HSE06 on r2SCAN geometries predicts that an O atom (bonded to 3 In; to 4 In without the defect; 3.91 Å from the defect) at an O vacancy (charge +2; the missing O was bonded to 4 In; nearest metals In at 2.2 Å, In at 2.4 Å, In at 2.4 Å, In at 2.7 Å and In at 4.0 Å) in In2O3 (amorphous) (remark: such values missed their lab check; a learned potential made the glass) has a ¹⁷O C_Q of 4.32 MHz.

scalar-relativistic r2SCAN gives the hydrogen–vanadium neutral-atom pair in isolation (lowest electronic state found, spin-unrestricted) a net unpaired electron count at an internuclear distance of 0.6 Å of 4, a net unpaired electron count at an internuclear distance of 0.7 Å of 4, a net unpaired electron count at an internuclear distance of 0.8 Å of 4, a net unpaired electron count at an internuclear distance of 0.9 Å of 4, a net unpaired electron count at an internuclear distance of 1 Å of 4 and a net unpaired electron count at an internuclear distance of 1.1 Å of 4.

transition-state theory on optB88-vdW//r2SCAN+rVV10 predicts that the reaction O-[C4H12NSi]* + Hf(NEtMe)4 → O-Hf(NEtMe)3* + [C4H12NSi]NEtMe (Hf(NEtMe)4 = tetrakis(ethylmethylamido)hafnium) at a full inhibitor layer of bis(dimethylamino)dimethylsilane (bound by SiMe2(NMe2)2 + H* → SiC4H12N* + C2H7N; 2.1 per nm²), less one molecule per cell, on amorphous SiO2 film surface with an areal OH density of 4.1/nm² (1.45 nm² cell, gas at 10 Pa) (remark: not checked against measurements; one patch of a glass that a learned potential made; the reference layer relaxed to a lower form; the slab has a lower form; with estimated vibrations) has a log10 of net reaction events per site per second at 150 °C, disregarding competing reactions of -13.3, a log10 of net reaction events per site per second at 250 °C, disregarding competing reactions of -11.4 and a log10 of net reaction events per site per second at 350 °C, disregarding competing reactions of -10.1.

HSE06 predicts that tetragonal (P42/nmc) ZrO2:Sb with Sb at a cation-site fraction of 18.8% and compensating V_O at an O-site fraction of 4.69% (stress-free, one quasi-random Zr26Sb6O61 cell) (remark: not checked against measurements; the tetragonal cell is distorted, and is tetragonal only on average) has an orientationally averaged ε∞ of 4.89.

LAK on r2SCAN geometries predicts that an O atom (bonded to 2 In and 2 Ga; to 2 In and 1 Ga without the defect; 2.75 Å from the defect) at an O vacancy holding two H (charge 0; as two H on metals; the missing O was bonded to 1 In, 1 Ga and 1 Zn; nearest metals Ga at 1.7 Å, Zn at 1.8 Å, In at 2.7 Å, Zn at 2.8 Å and In at 3.5 Å) in a-InGaZnO4 at a low density of 5.24 g/cm³ (remark: such values missed their lab check; a learned potential made the glass) has a ¹⁷O C_Q of 2.26 MHz.

ωB97M-V with measured sublimation enthalpies predicts that the reaction Ir(MeCp)(cod)(g) + 75/4 O2(g) → Ir(s) + 14 CO2(g) + 19/2 H2O(g) (cod: 1,5-cyclooctadiene) (remark: this method missed its lab check) has a 298 K reaction enthalpy of -80.86 eV.

LDA gives t-ZrO2 (P42/nmc) (clamped to the polar phase's (001) plane at -1% biaxial strain, in its own lowest orientation) (remark: not checked against measurements) an orientationally averaged ε∞ of 5.58.

LAK ΔSCF on r2SCAN geometries predicts that an O atom (neighbours Ga at 1.86 Å (which has 4 O), Zn at 1.97 Å (4 O), Zn at 2.01 Å (4 O), Zn at 2.34 Å (4 O); 1.54 Å from the defect) at an O vacancy (charge +2; the missing O was bonded to 2 Ga and 2 Zn; nearest metals Zn at 1.6 Å, Zn at 2.1 Å, Ga at 2.4 Å, Ga at 2.9 Å and Zn at 3.1 Å) in amorphous Ga-Zn-O with Ga:Zn = 1:2 (remark: not checked against measurements; a learned potential made the glass; includes a lasting rearrangement of the glass; without the cell's charged background, about 0.2 eV higher per unit of positive charge) has an O 1s binding energy relative to the average for oxygen in the defect-free film of 0.64 eV.

r2SCAN+rVV10 gives the reaction [C4H8O3P]H* + RuO4 → [C4H8O3P]ORuO2(OH)* at a full inhibitor layer of butylphosphonic acid (bound by BuPO3H2 → PC4H10O3* + ½ H2; 5.7 per nm²) on bare Ru(0001) (1.57 nm² cell) (remark: the reference layer relaxed to a lower form) a reacting H–O bond distance at the saddle point of 1.06 Å, a reacting C–O bond distance at the saddle point of 2.67 Å and a reacting C–H bond distance at the saddle point of 1.58 Å.

r2SCAN predicts that an O atom (bonded to 3 In and 1 Zn; to 2 In and 1 Zn without the defect; 3.54 Å from the defect) at an O vacancy (charge +2; the missing O was bonded to 4 In; nearest metals In at 2.3 Å, In at 2.5 Å, In at 2.6 Å, In at 2.7 Å and Zn at 3.2 Å) in amorphous In-Zn-O with In:Zn = 5:1 (remark: such values missed their lab check; a learned potential made the glass) has a ¹⁷O C_Q of 3.93 MHz and an EFG asymmetry parameter η of 0.78.

LDA gives wurtzite AlN with Sc on 33.3% of the cation sites ((0001) film at +2% biaxial strain, one quasi-random Al32Sc16N48 cell, single domain) (remark: not checked against measurements) an elastic constant C11 of 299 GPa, an elastic constant C12 of 154 GPa, an elastic constant C13 of 141 GPa, an elastic constant C33 of 137 GPa and an elastic constant C44 of 120 GPa.

rev-vdW-DF2 gives the reaction Cu(hfac)(vtms)* → Cu(CF3C(O)CC(CF3)O)(vtms)* + H* on Al-terminated θ-CuAl2(001) precovered with 5.5 CH3 per nm² (1.83 nm² cell, hfac: hexafluoroacetylacetonate, vtms: vinyltrimethylsilane, SiC5H12) (remark: this method missed its lab check on clean surfaces' barriers; the surface itself rearranges; the layer rearranges into a higher form than its reference, and a lower one may exist) a transition-state energy referenced to the vapor-phase reactant of -0.06 eV and a ΔEa,app (covered − clean), with gas-phase reference states of 1.61 eV.

r2SCAN gives an In atom (neighbours O at 2.06, 2.09, 2.11, 2.11 and 2.23 Å; nearest metal Ga at 2.96 Å; 4.76 Å from the defect) at an O vacancy (charge +1; the missing O was bonded to 1 In and 2 Ga; nearest metals Ga at 1.7 Å, In at 1.9 Å, Ga at 2.5 Å, Ga at 3.3 Å and In at 3.4 Å) in amorphous In-Ga oxide (In:Ga = 1:1) (remark: a learned potential made the glass; this form is never the stable one in HSE06) a s-orbital spin population in the atom's PAW sphere of 0.001 electrons, an atomic p spin population (PAW sphere) of 0.002 electrons and a d-orbital spin population in the atom's PAW sphere of 0.001 electrons.

RPBE//rev-vdW-DF2 predicts that the reaction SiF3CH3* → SiF2CH3* + F* on Si-terminated MnP-type RhSi(011) (axes b < a < c) has a transition-state energy referenced to the vapor-phase reactant of 1.22 eV.

r2SCAN+rVV10 gives a tetragonal PbTiO3(001) film (space group P4mm) between two short-circuited IrO2-terminated SrIrO3(001) electrodes (17 cation planes thick, ending in PbO, cubic perovskite SrIrO3 strained to fit the film, abrupt single-domain model) (remark: not checked against measurements) a principal strain ε_min of the electrode constrained to the film lattice (negative if compressive) of -2.1 % and a higher principal epitaxial strain of the electrode on the film (tensile positive) of -2.1 %.

HSE06 on r2SCAN geometries gives an O atom (bonded to 2 Ga and 1 Zn; 2.87 Å from the defect) at interstitial H (charge -1; as H on metal; nearest metals Ga at 1.8 Å, Zn at 1.9 Å, In at 2.0 Å, Ga at 3.3 Å and Zn at 3.7 Å) in non-crystalline In–Ga–Zn oxide with [In]:[Ga]:[Zn] = 2:2:1 (remark: such values missed their lab check; a learned potential made the glass; usually not the lowest form at this charge) a ¹⁷O C_Q of 5.21 MHz.

r2SCAN+rVV10 predicts that the reaction Ge-O + H2 → Ge-H + H-O of one molecule with one Ge-O bond in amorphous phase of GeO2 (at the bond with the lowest transition state found) (remark: barely checked against measurements; a learned potential made the glass; probably about 0.2 eV too low, to judge by coupled cluster on molecules; reducing the cations instead may be far more favourable) has an energy barrier relative to the most stable pre-reaction complex at the bond of 1.42 eV.

HSE06-D3(BJ)//r2SCAN+rVV10 predicts that the etch step (*Si)SiI3 + HCl(g) → *SiH + SiI3Cl(g) (HCl breaking the last Si-Si back bond) on hydrogen-terminated silicon (111) with one Si-H bond per top-layer atom (1.15 nm² cell) (remark: its k-points omit Γ, so the gap may be too wide) has a calculated energy gap Eg of the thin slab with its surface states prior to the reaction of 1.85 eV, a position of the slab's highest filled level prior to reaction, with the vacuum level set to zero of -5.55 eV, a LUMO level of the slab before the etch step (E_vac = 0) of -3.69 eV, a calculated gap between the highest occupied and lowest unoccupied levels of the thin slab at the TS, including surface states of 1.55 eV, a calculated thin-slab band gap including surface states after the reaction step and removal of any gaseous product of 1.85 eV and an E_HOMO − E_vac of the slab (after the step, any gaseous product desorbed) of -5.27 eV.

r2SCAN+rVV10 gives a substrate-free (-201) film of beta-Ga2O3 (C2/m) made up of 6 cationic layers (indexed on a 12.2 × 3.0 × 5.8 Å cell, 2×1 cell, with 1 NH3 taken up on each face per 45 Å² cell) (remark: not checked against measurements; sensitive to the arrangement of H) a mean Bader charge of the cations in cation layer 1 from the higher-vacuum-level face of 1.92 e, a mean Bader charge of the cations in cation layer 2 from the higher-vacuum-level face of 1.94 e, a mean Bader charge of the cations in cation layer 3 from the higher-vacuum-level face of 1.95 e, a mean Bader charge of the cations in cation layer 4 from the higher-vacuum-level face of 1.95 e, a mean Bader charge of the cations in cation layer 5 from the higher-vacuum-level face of 1.94 e and a mean Bader charge of the cations in cation layer 6 from the higher-vacuum-level face of 1.92 e.

PBEsol on r2SCAN geometries predicts that Ir_Ta in a-TaN (mean over sites) (remark: not checked against measurements; a learned potential made the glass; some hops don't start from their lowest state; sites were chosen for an easy hop of the host's atom) has a migration barrier into a neighboring Ta vacancy of 0.56 eV.

LAK on r2SCAN geometries predicts that a Zn atom (bonded to 3 O; to 4 O without the defect; 1.67 Å from the defect) at an O vacancy (charge 0; the missing O was bonded to 1 Ga and 2 Zn; nearest metals Ga at 1.6 Å, Zn at 1.7 Å, Zn at 1.7 Å, Zn at 3.0 Å and Zn at 3.2 Å) in non-crystalline In–Ga–Zn oxide with [In]:[Ga]:[Zn] = 5:1:3 (remark: such values missed their lab check; a learned potential made the glass) has an electric quadrupole interaction constant C_Q(⁶⁷Zn) of -13.6 MHz.

r2SCAN-D4/SMD//B3LYP-D4 with no outer waters gives the ligand-exchange equilibrium [NbO(OH)3(H2O)2] + H3PO4 ⇌ [NbO(H2PO4)(OH)2(H2O)2] + H2O in water (ligand, in any protonation state: phosphate) (remark: not checked against measurements, and ωB97M-V/SMD's mean absolute error on binding constants is 8.1 log units) a log K at 25 °C of 6.3.

r2SCAN predicts that HfO2 (P21/c) (baddeleyite structure, axes a < b < c, β = 100°, in shear on (110) along [001], other stresses relaxed) (remark: this method missed its lab check) has a ratio of ideal shear strength to shear modulus of 0.120.

HSE06 ΔSCF on r2SCAN geometries predicts that O_{N}–Ge_{Al} in aluminum nitride (charge 0, atom: Al with 1 O at 1.81 Å and 3 N at 1.89 to 1.90 Å, 1.8 Å from the defect) (remark: such values missed their lab check, which had only other elements) has a ΔBE(Al 2p) vs. defect-free bulk of 0.32 eV.